DFT results

VNi4ZnO8 (space group #216)
functional: DFT (r2SCAN)
largest local magnetic moment (spin contribution): 1.470 Bohr magnetons

HfSnS4 (space group #11)
functional: DFT-PBEsol
computed energy band gap: 0.16 eV

GeHf2O6 (space group C2)
functional: MACE-MPA-0+D3(BJ) (machine-learned potential)
Voigt–Reuss–Hill shear modulus: 24.16 GPa
Young's modulus E in the Hill approximation: 62.57 GPa

HfTi3O8 (space group P-4m2), +1% biaxial strain in the (100) plane
functional: SevenNet-0+D3(BJ) (machine-learned potential)
strain energy: 2.065 meV per atom
mean in-plane normal stress in the tension-positive convention: 2.655 GPa

Li3VO4 (space group #62), -1.5% uniaxial strain along [001]
functional: DFT (r2SCAN)
strain energy: 0.689 meV per atom
tension-positive uniaxial stress: -0.987 GPa

Cs2PbSnI6 (space group #83), -1.2% biaxial strain in the (001) plane
functional: DFT-PBEsol
strain energy: 1.508 meV per atom
mean in-plane normal stress in the tension-positive convention: -0.425 GPa

bcc Pd
functional: DFT (r2SCAN)
crystal density: 11.72 g/cm3
nearest-neighbor distance averaged over all atoms: 2.696 Å
lattice constant a: 3.113 Å
minimum nearest-neighbour distance for Pd: 2.696 Å
experimental value: Pd (phase not stated): density = 12100 kg/m³ (100 K)

Ba3Ti2SnO9 (space group #65), +1.2% uniaxial strain along [100]
functional: DFT (r2SCAN)
lattice constant a: 5.777 Å
b lattice parameter: 17.09 Å
unit-cell parameter c: 4.035 Å
crystal density: 6.423 g/cm3
nearest-neighbor distance averaged over all atoms: 2.157 Å
minimum first-shell distance around Ba: 2.769 Å

K2GaBO4 (space group #216)
functional: DFT (r2SCAN)
computed Eg (direct): 4.221 eV

Sc2HfNbAg4 (space group #25)
functional: PET-OMat-S (machine-learned potential)
volume: 19.3 Å³ per atom

Ti2VCN2 (space group #164)
functional: MS2
remark: doubtful
mean density of states in a window of roughly ±0.2 eV centred on EF: 0.435 states/eV per atom

K4Ni3ZnF12 (space group #229)
functional: DFT (r2SCAN)
net magnetization: 0.10 μB/atom

Sr2TiZrO6 (space group I4/m)
functional: DFT-PBEsol
remark: doubtful
directional harmonic mean hole mass ⟨1/mh*⟩⁻¹: 1.854 m_e

GeSc4Te7 (space group P-3m1)
functional: MS2
remark: doubtful: it includes the strain energy of another functional's geometry
formation energy from the elements: -1.04 eV atom⁻¹

B4Sb3P (space group #215)
functional: PET-OMAD-S (machine-learned potential)
remark: without LO-TO splitting
highest Γ-point phonon frequency: 662 cm^-1

Tl3AsS3 (space group R3m), +4.5% shear strain between [0001] and [11-20]
functional: DFT-PBEsol
remark: doubtful
average high-frequency dielectric constant: 11.40
zero-frequency electronic refractive index (directional average): 3.377